{"compound": "Mn6Co6Ga3Ge", "space_group": "R3m", "system": "(11-20) surface", "method": "r²SCAN", "surface energy σ [J/m²]": 1.92}
{"compound": "Ru4Sc11(111)", "space_group": "Fm-3m", "method": "r²SCAN", "surface energy σ [J/m²]": 1.43}
{"compound": "In2NbTi3N2(10-12)", "space_group": "P3m1", "method": "PBEsol", "surface energy σ [J/m²]": 1.90}
{"compound": "Ni2CoTa(100)", "space_group": "Amm2", "method": "r²SCAN", "surface energy σ [J/m²]": 2.54}
{"compound": "LiP(100)", "space_group": "P21/c", "method": "r²SCAN", "surface energy σ [J/m²]": 0.29}
{"compound": "OsTi10Sb5(210)", "space_group": "I422", "method": "r²SCAN", "surface energy σ [J/m²]": 1.40}
{"compound": "Sc2BaF8(100)", "space_group": "C2", "method": "r²SCAN", "surface energy σ [J/m²]": 0.64}
{"compound": "TlY2LiO(101)", "space_group": "P4/mmm", "method": "r²SCAN", "surface energy σ [J/m²]": 1.26}
{"compound": "Mo2W2V7(110)", "space_group": "C2/m", "method": "r²SCAN", "surface energy σ [J/m²]": 3.01}
{"compound": "GeI2Cl2(111)", "space_group": "C2/c", "method": "r²SCAN+rVV10", "surface energy σ [J/m²]": 0.09}
{"compound": "KSrBr3", "space_group": "R-3", "system": "(10-17) surface", "method": "r²SCAN+rVV10", "surface energy σ [J/m²]": 0.24}
{"compound": "Tc2WSi(331)", "space_group": "Fm-3m", "method": "r²SCAN", "surface energy σ [J/m²]": 2.94}
{"compound": "Co6Y12Te(211)", "space_group": "Im-3", "method": "r²SCAN", "surface energy σ [J/m²]": 1.11}
{"compound": "hexagonal YO3H3(21-30)", "space_group": "P63/m", "method": "r²SCAN+rVV10", "surface energy σ [J/m²]": 0.58}
{"compound": "GaBeCuSe3(010)", "space_group": "Cm", "method": "r²SCAN", "surface energy σ [J/m²]": 0.41}
{"compound": "BiHgAs(100)", "space_group": "C2/m", "method": "r²SCAN+rVV10", "surface energy σ [J/m²]": 0.49}
{"compound": "ScAu2Al", "space_group": "Fm-3m", "system": "(211) surface", "method": "r²SCAN", "surface energy σ [J/m²]": 1.22}
{"compound": "Y3Zr2N4", "space_group": "C2/m", "system": "(101) surface", "method": "r²SCAN", "surface energy σ [J/m²]": 1.43}
{"compound": "LiGeCl3", "space_group": "R3c", "system": "(10-10) surface", "method": "r²SCAN+rVV10", "surface energy σ [J/m²]": 0.24}
{"compound": "Fe13Ge2(131)", "space_group": "P-1", "method": "PBEsol", "surface energy σ [J/m²]": 2.55}
{"compound": "Tl2YBa(110)", "space_group": "P4/mmm", "method": "r²SCAN", "surface energy σ [J/m²]": 0.59}
{"compound": "AlTi4C3(10-10)", "space_group": "P63/mmc", "method": "r²SCAN", "surface energy σ [J/m²]": 2.15}
{"compound": "TiCoPt", "space_group": "Cmcm", "system": "(151) surface", "method": "r²SCAN", "surface energy σ [J/m²]": 2.16}
{"compound": "Pt12Si5(101)", "space_group": "I4/m", "method": "r²SCAN", "remark": "perhaps lowered by a distortion", "surface energy σ [J/m²]": 1.34}
{"compound": "V8Ga", "space_group": "I4/mmm", "system": "(101) surface", "method": "r²SCAN", "surface energy σ [J/m²]": 2.47}
{"compound": "ScAl2CON", "space_group": "R3m", "system": "(01-12) surface", "method": "r²SCAN", "surface energy σ [J/m²]": 1.81}
{"compound": "Ga6Fe6Nd(010)", "space_group": "Immm", "method": "r²SCAN", "surface energy σ [J/m²]": 1.50}
{"compound": "α-AgK2F4(010)", "method": "r²SCAN", "surface energy σ [J/m²]": 0.24}
{"compound": "GaCoFe3(010)", "space_group": "Cm", "method": "r²SCAN", "surface energy σ [J/m²]": 2.07}
{"compound": "pyrite CuS2(511)", "method": "r²SCAN", "surface energy σ [J/m²]": 0.43}
{"compound": "Ta2Ca2O7(010)", "space_group": "Cmcm", "method": "r²SCAN", "surface energy σ [J/m²]": 0.75}
{"compound": "IrPr2Si3(11-21)", "space_group": "P6/mmm", "method": "r²SCAN", "surface energy σ [J/m²]": 1.42}